Simulation summary

r2SCAN+rVV10 with HSE06 band edges gives cubic PbSe(100) on tetragonal AlInP2(100) [zincblende (110)] (remark: this method missed its lab check) a conduction-band edge of PbSe above that of AlInP2 of -1.33 eV.

r2SCAN+rVV10 with HSE06 band edges gives orthorhombic BiF3(010) on tetragonal Ca4As2O(001) (remark: this method missed its lab check) a conduction-band edge of BiF3 above that of Ca4As2O of -1.07 eV.